compound, space group, system, method, remark, electron mobility in the photodiode [cm²/Vs], μ_h (photodiode) [cm²/Vs]
Bi2O3, P-421c, "wavelength: 355, thickness: 2000, diameter: 50, bias: 3, gap: HSE06, bands: semilocal", AMSET (on r²SCAN's bands), -, 51.4, 1.5
Cd2SnSiAs4, I-4, "wavelength: 850, thickness: 800, diameter: 10, bias: 2.8, gap: HSE06, bands: hse06", AMSET (on HSE06's bands), -, 3734.9, 193.5
ordered Sr₁.₅Ca₁.₅Sn₀.₅Ge₀.₅S₄, R3m, "wavelength: 580, thickness: 500, diameter: 5, bias: 0, gap: HSE06, bands: semilocal", AMSET (on r²SCAN's bands), -, 45.4, 110.3
CdGaAsS, R3m, "wavelength: 530, thickness: 600, diameter: 10, bias: 0.5, gap: HSE06, bands: semilocal, electron mobility: 1200, hole mobility: 31", a device simulation on DFT inputs, with an input set by hand, 1200.0, 31.0
ZnIrSbS2, Pca21, "wavelength: 430, thickness: 500, diameter: 20, bias: 1.2, gap: HSE06, bands: semilocal", AMSET (on r²SCAN's bands), -, 86.8, 35.9
BeIn₂S₄, Fd3̄m, "wavelength: 355, thickness: 2000, diameter: 50, bias: 3, gap: HSE06, bands: semilocal", AMSET (on r²SCAN's bands), -, 100.0, 11.4
KZnGaAs₂, Pnma, "wavelength: 940, thickness: 600, diameter: 5, bias: 1.2, gap: HSE06, bands: hse06", AMSET (on HSE06's bands), -, 107.1, 146.8
Hg13Cd2As8Cl12, P21/c, -, AMSET (on r²SCAN's bands), -, 8.1, 4.9
InCl₂F, Immm, "wavelength: 193, thickness: 2000, diameter: 80, bias: 5, gap: HSE06, bands: semilocal", AMSET (on r²SCAN's bands), -, 22.5, 0.9
CsGaSb4, Pnma, "wavelength: 670, thickness: 2000, diameter: 20, bias: 3, gap: HSE06, bands: semilocal", AMSET (on r²SCAN's bands), -, 458.9, 61.8
Li₂CuSb, F4̄3m, "wavelength: 650, thickness: 1000, diameter: 30, bias: 2, gap: HSE06, bands: semilocal", AMSET (on r²SCAN's bands), -, 128.6, 438.7
orthorhombic lanthanum indate, Pnma, "wavelength: 213, thickness: 1200, diameter: 40, bias: 3, gap: HSE06, bands: semilocal", AMSET (on r²SCAN's bands), -, 49.9, 10.7
ordered Mg₀.₅Zn₀.₅Te, I4̄2d, "wavelength: 355, thickness: 2000, diameter: 80, bias: 5, gap: HSE06, bands: semilocal, shift: 0.91", AMSET (on r²SCAN's bands), with an input set by hand, 329.5, 39.3
Ce2CdN2Se2, P42/nmc, -, AMSET (on r²SCAN's bands), -, 0.3, 45.8
GeTe2O8, Cc, "wavelength: 266, thickness: 1200, diameter: 40, bias: 3, gap: HSE06, bands: semilocal", AMSET (on r²SCAN's bands), -, 60.9, 3.2
Ge2TeSe, R3m, "wavelength: 1280, thickness: 2500, diameter: 30, bias: 5, gap: HSE06, bands: semilocal", AMSET (on r²SCAN's bands), -, 300.0, 173.7